Relaxed structures from a DFT study of interstitial H near the interface of amorphous ZrO2 on amorphous Al2O3

They can include metastable forms and reference structures, such as a clean host or a free molecule. Learned potentials proposed many of the starting structures, and made any amorphous part.

A periodic cell (Al52HO158Zr40, charge +1), relaxed in HSE06:
251
Lattice="11 0 0 0 11 0 0 0 23.5601" pbc="T T T"
Al 3.28 7.191 0.106
O 0.736 4.557 0.261
Zr 0.04 6.578 0.285
Zr 4.683 2.28 0.418
Zr 1.111 9.512 0.394
O 3.774 5.471 0.541
O 7.168 7.301 0.472
O 2.352 0.174 0.64
O 9.608 3.144 0.611
Zr 8.155 1.808 0.777
O 8.84 10.919 0.894
Zr 8.043 8.987 1.022
O 10.079 8.297 1.104
Zr 4.509 10.032 1.096
O 1.693 7.585 1.31
O 4.407 7.814 1.436
O 7.408 5.03 1.591
O 0.907 1.977 1.724
O 6.386 9.937 1.778
Zr 5.337 5.821 1.922
O 4.394 1.088 2
O 5.026 3.681 1.998
O 10.183 5.838 2.131
Zr 0.051 3.823 2.235
O 0.762 9.859 2.414
O 7.04 1.545 2.525
O 3.349 9.875 2.748
Zr 2.126 0.614 2.801
Zr 10.595 8.196 3.107
O 8.493 9.057 3.102
O 1.625 4.383 3.164
Zr 2.944 7.944 3.281
Zr 8.311 5.36 3.375
O 3.913 6.158 3.383
O 6.657 6.718 3.382
Zr 5.242 2.379 3.557
O 9.522 3.647 3.623
Zr 7.354 10.778 3.64
O 1.177 7.195 3.955
O 9.106 0.757 4.141
O 3.364 1.578 4.146
O 6.97 3.9 4.183
O 9.365 7.004 4.382
O 1.023 0.761 4.495
O 5.998 9.506 4.482
O 4.476 3.884 4.696
Zr 2.759 4.955 4.679
Zr 7.458 7.935 4.878
O 6.546 1.364 5.042
Zr 8.391 2.512 4.985
O 10.822 9.012 5.029
O 3.435 8.362 5.189
Zr 10.409 10.898 5.52
O 8.368 9.788 5.595
O 1.875 3.378 5.691
O 7.536 5.969 5.685
Zr 2.38 1.39 5.997
Zr 5.89 4.707 5.992
Zr 10.954 7.146 6.033
O 1.639 5.915 6.148
Zr 4.773 9.41 6.195
O 4.173 0.383 6.341
O 10.019 1.942 6.279
O 10.247 5.181 6.297
O 4.179 5.846 6.457
O 7.747 3.481 6.657
O 6.539 8.3 6.665
O 1.302 10.87 6.788
O 4.924 3.222 7.195
Zr 0.768 4.112 7.223
O 1.129 8.076 7.436
Zr 5.742 1.381 7.532
Zr 8.539 5.254 7.511
O 9.403 7.308 7.62
Zr 7.825 9.711 7.566
O 9.921 10.462 7.56
O 7.774 0.814 7.684
Zr 2.898 6.88 7.666
O 1.603 2.303 7.932
O 6.468 5.271 7.963
O 3.793 8.7 7.989
O 5.843 10.316 7.955
Zr 9.566 1.601 8.266
O 10.039 3.712 8.414
Zr 0.75 9.865 8.439
O 1.583 5.43 8.528
O 4.063 1.001 8.95
Zr 5.137 4.221 9.024
O 6.208 2.424 9.243
O 4.123 6.04 9.431
O 0.012 0.709 9.52
O 8.642 5.568 9.534
O 8.405 9.243 9.463
Zr 4.337 10.019 9.567
Zr 2.268 1.766 9.802
O 3.26 3.613 9.753
O 2.217 10.421 9.778
Zr 9.498 7.424 9.883
O 0.088 8.69 10.031
O 8.976 2.159 10.122
O 5.791 8.488 10.183
O 2.312 7.37 10.294
Zr 2.176 5.297 10.468
O 0.875 3.688 10.642
Zr 9.624 4.043 10.612
O 5.859 10.94 10.71
Zr 5.591 1.878 11.095
O 5.593 4.028 11.065
O 10.658 6.025 11.074
Zr 4.491 7.255 11.086
Zr 7.32 9.592 11.162
O 3.673 9.103 11.433
Zr 10.223 0.834 11.465
O 3.692 1.584 11.478
O 8.483 7.81 11.56
Zr 1.575 8.912 11.556
O 1.301 1.414 11.768
O 8.269 0.299 11.925
O 8.252 4.433 12.119
O 10.198 2.722 12.249
O 3.264 5.879 12.179
O 6.185 6.524 12.19
Al 6.531 4.792 12.277
O 10.995 10.088 12.295
Al 0.903 3.161 12.373
Al 10.785 6.244 12.844
Al 2.74 1.197 12.947
O 6.488 2.083 12.899
O 1.131 7.431 12.988
Al 7.584 7.299 13.079
O 7.007 9.047 13.106
O 0.702 4.766 13.222
Al 8.143 1.322 13.485
O 2.141 10.452 13.457
O 2.225 2.88 13.558
O 9.123 6.264 13.668
O 9.858 0.733 13.836
Al 2.736 6.556 13.767
O 4.255 0.64 13.851
O 6.633 4.553 14.04
Al 8.421 4.522 14.123
O 3.53 8.143 14.092
Al 0.349 10.651 14.061
Al 5.65 1.522 14.371
O 8.678 2.795 14.439
Al 3.63 9.983 14.462
O 4.407 5.811 14.623
O 7.044 0.449 14.681
Al 6.855 9.681 14.738
Al 1.549 4.069 14.851
O 6.795 7.231 14.861
O 0.881 1.168 15.088
Al 10.251 2.092 15.076
Al 4.916 7.501 15.094
O 1.979 5.819 15.232
Al 5.415 4.575 15.297
O 5.22 9.394 15.287
O 10.819 9.651 15.427
O 10.859 3.797 15.511
O 5.275 2.745 15.616
O 8.203 9.16 15.729
O 8.446 5.127 15.993
O 3.135 10.806 16.013
Al 8.165 7.33 16.051
O 2.428 3.151 16.167
Al 2.177 1.324 16.25
O 9.933 7.022 16.325
O 9.673 1.171 16.479
Al 9.277 10.382 16.489
Al 10.27 5.182 16.587
Al 10.992 8.394 16.648
O 4.213 7.312 16.756
Al 2.361 6.338 16.946
O 5.847 4.887 17.053
Al 5.55 2.382 17.386
O 1.57 7.972 17.362
Al 4.128 10.422 17.433
Al 7.597 4.646 17.476
O 0.77 5.571 17.473
O 7.289 2.849 17.553
O 7.269 7.254 17.64
O 7.95 0.019 17.723
O 5.348 0.691 17.738
Al 8.572 1.645 17.724
O 10.025 9.405 17.764
Al 2.606 3.363 17.942
Al 5.483 7.642 17.914
O 2.482 1.518 17.971
O 3.182 5.173 18.042
O 9.733 4.441 18.189
O 5.348 9.34 18.215
O 2.755 10.14 18.529
O 4.42 3.163 18.562
Al 4.859 4.985 18.614
Al 6.612 10.506 18.727
Al 1.854 8.744 18.946
O 1.268 3.559 19.105
Al 0.29 4.984 19.091
O 7.709 5.188 19.189
O 9.158 2.06 19.287
O 5.229 6.61 19.283
Al 7.856 6.993 19.388
Al 9.557 9.376 19.464
Al 2.495 0.584 19.59
O 7.656 9.152 19.566
Al 8.881 3.829 19.747
O 9.483 7.508 19.87
O 0.399 9.065 19.857
O 0.736 0.854 19.973
H 10.949 0.321 20.202
O 0.941 6.247 20.203
O 2.81 7.998 20.232
O 6.615 0.52 20.264
O 5.268 4.499 20.425
O 2.681 2.102 20.531
Al 0.919 2.556 20.534
Al 8.243 1.295 20.647
Al 3.918 3.283 20.642
O 9.439 10.765 20.62
O 10.362 4.078 20.756
Al 10.991 7.622 20.767
O 3.627 10.722 20.816
O 7.747 3.093 20.89
Al 2.584 6.359 21.041
O 7.083 7.142 20.998
Al 5.63 6.153 21.145
Al 7.165 8.863 21.284
Al 5.197 0.342 21.445
O 2.896 4.585 21.369
Al 3.85 8.945 21.384
O 5.019 2.307 21.644
O 5.561 9.443 21.587
Al 6.382 3.518 21.812
O 4.237 7.01 21.89
O 0.495 2.505 22.269
O 8.519 1.236 22.384
O 0.119 8.108 22.439
O 6.443 5.16 22.491
O 8.307 9.339 22.513
Al 9.438 10.744 22.516
Al 10.355 3.875 22.66
O 1.911 6.374 22.709
O 9.435 5.52 22.926
O 0.132 10.993 23.031
O 3.097 8.973 23.082
O 5.105 0.373 23.232
Al 2.483 4.587 23.173
O 2.811 2.829 23.497
O 6.614 2.777 23.475
Al 7.756 5.733 23.532
Al 1.309 1.551 23.557

A periodic cell (Al52HO158Zr40, net moment 1 μB), relaxed in HSE06:
251
Lattice="11 0 0 0 11 0 0 0 23.5601" pbc="T T T"
Al 1.515 1.898 0.071
Al 3.308 7.255 0.13
O 0.777 4.557 0.184
Zr 0.012 6.624 0.194
Zr 4.778 2.245 0.402
O 7.215 7.274 0.493
O 2.178 0.33 0.558
O 9.698 3.084 0.649
O 3.75 5.548 0.596
Zr 1.159 9.512 0.581
Zr 8.238 1.766 0.782
O 8.955 10.899 0.882
Zr 8.093 8.963 1.04
O 10.153 8.318 1.089
Zr 4.595 10.011 1.09
O 1.784 7.617 1.399
O 4.49 7.832 1.462
O 7.399 5.02 1.604
O 1.017 2.145 1.785
O 6.457 9.947 1.788
Zr 5.362 5.84 1.912
O 4.416 1.059 1.972
O 5.046 3.669 1.976
O 10.165 5.886 2.141
Zr 0.048 3.947 2.243
O 7.061 1.543 2.509
O 0.683 9.944 2.552
O 3.248 9.877 2.595
Zr 2.101 0.661 2.802
Zr 10.602 8.196 3.121
O 8.532 9.069 3.123
O 1.618 4.489 3.198
Zr 2.96 7.944 3.263
Zr 8.313 5.388 3.362
O 3.953 6.175 3.406
O 6.684 6.751 3.382
Zr 5.259 2.392 3.544
O 9.538 3.688 3.636
Zr 7.38 10.796 3.657
O 1.19 7.229 4.004
O 9.129 0.794 4.134
O 3.381 1.577 4.13
O 6.976 3.924 4.185
O 9.37 7.018 4.411
O 1.029 0.831 4.516
O 6.003 9.524 4.473
O 4.488 3.885 4.701
Zr 2.782 4.989 4.704
Zr 7.472 7.956 4.888
O 6.567 1.385 5.025
Zr 8.402 2.544 4.984
O 10.805 9.025 5.077
O 3.438 8.446 5.163
Zr 10.422 10.922 5.512
O 8.354 9.842 5.594
O 1.896 3.405 5.705
O 7.52 6.001 5.71
Zr 2.394 1.419 6.002
Zr 5.894 4.719 6.001
Zr 10.969 7.172 6.044
O 1.652 5.934 6.177
Zr 4.779 9.439 6.196
O 4.19 0.414 6.335
O 10.015 1.971 6.284
O 10.248 5.212 6.314
O 4.185 5.877 6.464
O 7.745 3.511 6.659
O 6.547 8.336 6.671
O 1.312 10.899 6.794
O 4.916 3.243 7.209
Zr 0.768 4.141 7.23
Zr 8.535 5.29 7.519
O 1.137 8.099 7.456
Zr 5.731 1.402 7.562
O 9.39 7.347 7.636
Zr 7.825 9.747 7.574
O 9.918 10.494 7.556
O 7.768 0.849 7.701
Zr 2.897 6.9 7.701
O 1.584 2.33 7.938
O 6.462 5.281 7.981
O 3.794 8.724 7.99
O 5.84 10.343 7.971
Zr 9.565 1.633 8.268
O 10.03 3.746 8.418
Zr 0.738 9.893 8.442
O 1.576 5.451 8.549
O 4.027 1.019 8.931
Zr 5.125 4.239 9.04
O 6.182 2.44 9.274
O 4.116 6.063 9.442
O 10.996 0.735 9.524
O 8.631 5.607 9.54
O 8.386 9.292 9.479
Zr 4.318 10.048 9.574
Zr 2.247 1.792 9.806
O 3.245 3.639 9.772
O 2.198 10.445 9.786
Zr 9.475 7.468 9.894
O 0.074 8.716 10.028
O 8.968 2.197 10.122
O 5.772 8.526 10.19
O 2.306 7.398 10.293
Zr 2.16 5.328 10.494
O 0.858 3.718 10.636
Zr 9.62 4.081 10.612
O 5.824 10.975 10.716
Zr 5.574 1.909 11.144
O 5.582 4.059 11.082
O 10.646 6.07 11.077
Zr 4.473 7.292 11.095
Zr 7.292 9.633 11.183
O 3.654 9.133 11.443
Zr 10.184 0.877 11.475
O 3.67 1.6 11.479
O 8.461 7.864 11.573
Zr 1.549 8.951 11.566
O 1.274 1.445 11.759
O 8.221 0.353 11.915
O 8.243 4.471 12.106
O 3.264 5.913 12.191
O 6.178 6.582 12.181
O 10.184 2.769 12.252
Al 6.529 4.855 12.264
O 10.945 10.113 12.278
Al 0.888 3.191 12.37
Al 10.783 6.284 12.849
Al 2.707 1.214 12.943
O 6.435 2.086 12.946
O 1.133 7.467 12.994
Al 7.566 7.357 13.098
O 6.989 9.109 13.142
O 0.716 4.808 13.192
O 2.093 10.458 13.399
Al 8.087 1.33 13.507
O 2.201 2.893 13.555
O 9.116 6.311 13.659
O 9.822 0.76 13.81
Al 2.75 6.574 13.796
O 4.205 0.64 13.86
O 6.628 4.643 14.017
Al 8.411 4.554 14.105
O 3.535 8.179 14.111
Al 0.303 10.665 14.056
Al 5.599 1.504 14.434
O 8.629 2.82 14.422
Al 3.557 9.997 14.44
O 4.389 5.879 14.632
O 7.019 0.444 14.701
Al 6.843 9.672 14.822
Al 1.521 4.066 14.854
O 6.775 7.33 14.868
O 0.834 1.177 15.079
Al 10.204 2.114 15.063
O 1.963 5.809 15.241
Al 4.896 7.547 15.161
Al 5.4 4.627 15.269
O 10.807 3.825 15.442
O 5.167 9.469 15.392
O 10.785 9.633 15.396
O 5.197 2.848 15.512
O 8.212 9.165 15.817
O 8.412 5.197 15.941
O 2.988 10.723 15.968
Al 8.176 7.306 16.067
Al 2.149 1.293 16.248
O 2.361 3.145 16.178
O 9.585 1.195 16.448
O 9.951 7.076 16.366
Al 9.299 10.402 16.539
Al 10.209 5.173 16.578
Al 0.019 8.455 16.694
O 4.274 7.366 16.822
O 5.817 4.862 17.028
Al 2.247 6.241 16.983
Al 4.271 10.322 17.205
O 5.213 0.765 17.283
Al 5.453 2.434 17.283
Al 7.601 4.598 17.443
O 1.581 7.902 17.361
O 7.21 2.812 17.469
O 0.695 5.466 17.484
O 7.278 7.15 17.617
Al 8.466 1.627 17.702
O 10.33 9.716 17.83
O 7.972 10.953 17.776
O 2.433 1.511 17.957
Al 2.521 3.352 17.968
Al 5.556 7.641 17.975
O 9.567 4.28 18.055
O 3.163 5.159 18.057
O 5.498 9.373 18.188
O 2.914 10.081 18.441
O 4.378 3.151 18.57
Al 4.872 4.966 18.619
Al 2.055 8.67 18.894
Al 6.896 10.187 18.895
O 1.14 3.51 19.115
Al 0.111 4.974 19.133
O 7.556 5.051 19.165
O 9.114 2.003 19.259
O 5.267 6.587 19.33
O 9.675 6.626 19.388
Al 7.927 6.87 19.365
Al 2.59 0.528 19.502
Al 10.605 10.373 19.496
O 7.663 8.769 19.632
Al 8.785 3.779 19.711
O 0.772 0.64 19.814
O 0.559 8.912 19.836
O 1.076 6.17 20.122
O 6.644 0.409 20.236
O 2.958 7.955 20.199
Al 0.882 2.348 20.449
Al 10.849 7.396 20.35
O 2.662 2.047 20.508
O 5.252 4.455 20.453
Al 8.229 1.259 20.646
O 9.313 10.743 20.596
Al 3.887 3.254 20.653
O 10.263 4.031 20.74
O 3.672 10.674 20.788
O 7.688 3.012 20.871
Al 2.614 6.364 21.023
O 7.233 6.906 21.107
Al 5.648 6.096 21.171
Al 7.198 8.648 21.334
Al 5.241 0.258 21.41
O 2.917 4.602 21.398
Al 3.901 8.912 21.4
O 5.007 2.255 21.644
O 5.614 9.351 21.557
Al 6.352 3.48 21.799
O 4.285 6.997 21.937
O 10.408 7.7 22.001
O 0.493 2.38 22.246
H 10.641 8.653 22.201
O 8.601 1.234 22.385
Al 9.378 10.657 22.459
Al 10.35 3.835 22.631
O 6.34 5.077 22.587
O 8.18 9.35 22.57
O 1.916 6.517 22.685
O 0.009 10.111 22.681
O 9.386 5.383 22.961
O 3.188 9.02 23.123
O 5.145 0.32 23.203
Al 2.522 4.699 23.168
O 6.676 2.704 23.456
O 2.938 2.964 23.496
Al 7.738 5.688 23.505

A periodic cell (Al52HO158Zr40, charge -1), relaxed in HSE06:
251
Lattice="11 0 0 0 11 0 0 0 23.5601" pbc="T T T"
O 0.733 4.521 0.107
Zr 10.991 6.527 0.249
Zr 4.631 2.228 0.434
O 2.356 0.127 0.458
O 9.633 3.029 0.533
O 3.906 5.332 0.514
O 6.882 7.18 0.461
Zr 8.105 1.764 0.787
O 9.68 7.93 1.128
Zr 7.873 8.826 1.058
Zr 4.431 10.025 1.08
O 8.472 10.885 1.345
O 1.243 7.795 1.356
O 4.322 7.666 1.528
O 0.898 1.912 1.621
O 7.438 4.97 1.569
O 6.206 9.755 1.834
O 4.313 1.016 1.983
Zr 5.415 5.72 1.968
O 5 3.6 2.056
O 10.192 5.584 2.06
Zr 0.011 3.727 2.184
O 0.523 10.084 2.339
O 6.929 1.604 2.54
Zr 1.969 0.54 2.746
O 3.175 9.801 2.684
Zr 10.685 8.399 2.881
O 1.659 4.299 3.049
O 8.471 9.038 3.119
Zr 8.411 5.362 3.327
O 6.753 6.717 3.34
Zr 3.029 7.866 3.294
O 3.982 6.059 3.449
Zr 7.411 10.794 3.408
Zr 5.169 2.286 3.605
O 9.55 3.571 3.637
O 1.206 7.187 3.858
O 3.277 1.542 4.11
O 9.024 0.721 4.239
O 7.031 3.983 4.208
O 9.468 7 4.282
O 0.962 0.772 4.496
O 6.107 9.625 4.497
Zr 2.769 4.796 4.584
O 4.497 3.8 4.763
Zr 7.539 7.966 4.862
O 10.961 9.081 4.884
Zr 8.353 2.529 5.041
O 6.489 1.498 5.135
O 3.514 8.342 5.155
Zr 10.378 10.863 5.557
O 1.769 3.343 5.652
O 7.576 6.048 5.736
Zr 0.168 7.174 5.696
O 8.553 9.58 5.733
Zr 2.349 1.378 5.973
Zr 5.947 4.723 5.998
O 1.751 5.882 6.019
Zr 4.84 9.447 6.168
O 4.195 0.409 6.31
O 10.034 1.962 6.297
O 10.285 5.465 6.468
O 4.262 5.851 6.496
O 6.499 8.31 6.625
O 7.805 3.57 6.691
O 1.32 10.858 6.792
O 4.978 3.236 7.208
Zr 0.748 4.153 7.22
O 1.077 8.037 7.335
Zr 5.788 1.367 7.483
O 7.805 0.792 7.636
Zr 8.513 5.393 7.58
Zr 2.947 6.875 7.595
O 9.96 10.455 7.605
Zr 7.882 9.544 7.655
O 1.615 2.356 7.924
O 8.923 7.562 7.935
O 3.76 8.722 7.95
O 6.471 5.295 7.998
O 5.856 10.307 7.966
Zr 9.557 1.607 8.263
O 10.056 3.755 8.414
Zr 0.759 9.812 8.42
O 1.648 5.447 8.473
O 4.001 0.981 8.902
Zr 5.135 4.215 9.017
O 6.179 2.394 9.256
O 4.131 6.06 9.435
O 0.035 0.75 9.517
Zr 4.323 10.031 9.536
O 8.637 5.593 9.605
O 8.451 9.512 9.649
Zr 2.264 1.756 9.766
O 3.258 3.631 9.76
O 2.199 10.396 9.794
Zr 9.412 7.521 9.978
O 0.082 8.693 10.025
O 8.976 2.201 10.114
O 5.798 8.517 10.173
O 2.309 7.398 10.302
Zr 2.203 5.337 10.445
Zr 9.639 4.092 10.616
O 0.854 3.785 10.652
O 5.773 10.972 10.743
Zr 5.596 1.917 11.134
O 5.626 4.066 11.062
O 10.611 6.108 11.119
Zr 4.496 7.285 11.083
Zr 7.262 9.693 11.241
Zr 10.189 0.872 11.444
O 3.674 9.114 11.449
O 3.686 1.631 11.466
Zr 1.567 8.947 11.549
O 8.391 7.901 11.635
O 1.284 1.461 11.74
O 8.205 0.409 11.952
O 8.268 4.485 12.148
O 10.192 2.749 12.245
O 3.257 5.913 12.194
O 6.162 6.58 12.217
Al 6.549 4.853 12.273
O 10.951 10.121 12.275
Al 0.89 3.204 12.36
Al 2.718 1.238 12.917
Al 10.78 6.299 12.877
O 6.446 2.135 12.953
O 1.148 7.472 13.019
Al 7.526 7.382 13.147
O 0.664 4.796 13.239
O 6.941 9.134 13.205
O 2.106 10.483 13.393
Al 8.105 1.377 13.521
O 2.206 2.913 13.545
O 9.105 6.354 13.702
O 4.22 0.667 13.849
O 9.816 0.766 13.844
Al 2.752 6.596 13.8
O 6.632 4.657 14.036
Al 0.308 10.685 14.04
Al 8.418 4.589 14.124
O 3.551 8.2 14.139
Al 5.606 1.548 14.418
O 8.655 2.855 14.442
Al 3.563 10.025 14.433
O 7.023 0.498 14.727
O 4.381 5.886 14.66
Al 1.509 4.084 14.844
O 6.767 7.326 14.917
Al 6.84 9.731 14.863
O 0.845 1.201 15.067
Al 10.219 2.134 15.079
Al 4.904 7.555 15.183
Al 5.415 4.648 15.294
O 1.944 5.827 15.251
O 5.168 9.514 15.438
O 10.8 9.65 15.383
O 5.219 2.857 15.545
O 10.823 3.837 15.511
O 8.214 9.187 15.829
O 8.421 5.226 15.967
O 3.018 10.764 15.961
Al 8.204 7.309 16.073
Al 2.169 1.324 16.216
O 2.369 3.178 16.164
O 9.974 7.098 16.386
O 9.61 1.232 16.476
Al 9.313 10.434 16.523
Al 10.218 5.188 16.622
Al 0.045 8.477 16.684
O 4.336 7.389 16.846
O 5.848 4.902 17.047
Al 2.206 6.243 16.988
Al 4.323 10.296 17.174
Al 5.476 2.421 17.305
O 1.621 7.926 17.327
O 5.246 0.751 17.366
O 7.222 2.849 17.543
Al 7.627 4.661 17.508
O 0.665 5.536 17.574
Al 8.494 1.663 17.736
O 7.371 7.152 17.67
O 10.338 9.732 17.799
O 8.003 10.987 17.787
O 2.423 1.532 17.923
Al 2.502 3.372 17.958
O 3.147 5.181 18.048
Al 5.628 7.629 17.986
O 9.528 4.346 18.09
O 5.55 9.358 18.188
O 2.957 10.063 18.415
O 4.354 3.162 18.521
Al 4.85 4.969 18.592
Al 2.108 8.644 18.884
Al 6.91 10.219 18.888
O 1.113 3.56 19.113
O 9.149 2.021 19.303
Al 0.111 5.077 19.258
O 7.593 5.105 19.26
O 5.303 6.562 19.314
Al 2.638 0.534 19.435
Al 8.032 6.936 19.434
Al 10.665 10.361 19.433
O 9.764 6.743 19.647
O 0.816 0.629 19.738
O 7.711 8.837 19.666
Al 8.79 3.805 19.755
O 0.596 8.908 19.769
O 6.707 0.42 20.246
O 3.028 7.942 20.199
O 1.12 6.21 20.278
O 2.678 2.047 20.44
Al 0.917 2.324 20.37
O 5.276 4.401 20.39
Al 3.905 3.235 20.623
Al 10.977 7.515 20.629
O 9.437 10.748 20.614
Al 8.272 1.244 20.692
O 10.23 4.176 20.737
O 3.774 10.763 20.701
O 7.785 2.982 20.985
Al 5.762 6.029 21.075
Al 2.704 6.337 21.08
O 7.271 6.968 21.125
Al 3.839 9.064 21.342
Al 5.301 0.308 21.432
O 2.932 4.547 21.398
Al 7.193 8.697 21.354
O 5.016 2.224 21.605
O 5.607 9.379 21.56
H 1.776 9.689 21.724
Al 6.361 3.417 21.812
O 4.386 6.843 21.868
O 0.424 2.388 22.099
O 10.954 8.005 22.333
Al 9.447 10.596 22.383
O 8.415 1.009 22.471
O 6.446 5.029 22.468
Al 10.333 3.84 22.572
O 8.278 9.279 22.619
O 2.065 6.465 22.82
O 9.379 5.456 22.942
O 3.394 8.865 23.128
O 10.983 10.934 23.128
O 5.139 0.332 23.227
Al 2.511 4.559 23.165
O 2.774 2.78 23.448
Al 1.264 1.502 23.457
O 6.558 2.703 23.492
Al 7.707 5.693 23.489
Al 3.663 7.053 23.513
Zr 1.278 9.441 23.509
